gaseous Ga(EtCp), name: (ethylcyclopentadienyl)gallium by ωB97M-V without VV10//ωB97X-D3(BJ) (remark: not checked against measurements) → average static electronic dipole polarizability 16.8 Å3
gaseous InCl(NEtMe), name: chloro(ethylmethylamido)indium by ωB97M-V without VV10//ωB97X-D3(BJ) (remark: not checked against measurements) → average static electronic dipole polarizability 16.2 Å3
gaseous TeHCl, name: chlorohydridotellurium by ωB97M-V without VV10//ωB97X-D3(BJ) (remark: not checked against measurements) → average static electronic dipole polarizability 8.23 Å3
gaseous WF5(OiPr), name: pentafluoro(isopropoxo)tungsten by ωB97M-V without VV10//ωB97X-D3(BJ) (remark: not checked against measurements) → average static electronic dipole polarizability 13.5 Å3
gaseous Ru(CO)3(N2), name: tricarbonyl(dinitrogen)ruthenium by ωB97M-V without VV10//ωB97X-D3(BJ) (remark: not checked against measurements) → average static electronic dipole polarizability 15.4 Å3
gaseous PdCl2, name: palladium dichloride by ωB97M-V without VV10//ωB97X-D3(BJ) (remark: not checked against measurements) → average static electronic dipole polarizability 11.7 Å3
gaseous Mg(NH2)(OtBu), name: amido(tert-butoxo)magnesium by ωB97M-V without VV10//ωB97X-D3(BJ) (remark: not checked against measurements) → average static electronic dipole polarizability 13.0 Å3
gaseous Si(NH2), name: amidosilicon by ωB97M-V without VV10//ωB97X-D3(BJ) (remark: not checked against measurements) → average static electronic dipole polarizability 7.21 Å3
gaseous Rh(C5Me5)(CO)2, name: dicarbonyl(pentamethylcyclopentadienyl)rhodium by ωB97M-V without VV10//ωB97X-D3(BJ) (remark: not checked against measurements) → average static electronic dipole polarizability 26.5 Å3
gaseous Ta(SiH3)Cl4, name: tetrachloro(silyl)tantalum by ωB97M-V without VV10//ωB97X-D3(BJ) (remark: not checked against measurements) → average static electronic dipole polarizability 19.7 Å3
gaseous AlH(OMe), name: hydrido(methoxo)aluminium by ωB97M-V without VV10//ωB97X-D3(BJ) (remark: not checked against measurements) → average static electronic dipole polarizability 8.46 Å3
gaseous HfS2, name: hafnium disulfide by ωB97M-V without VV10//ωB97X-D3(BJ) (remark: not checked against measurements) → average static electronic dipole polarizability 13.7 Å3
gaseous Nb(OEt)3, name: triethoxoniobium by ωB97M-V without VV10//ωB97X-D3(BJ) (remark: not checked against measurements) → average static electronic dipole polarizability 22.4 Å3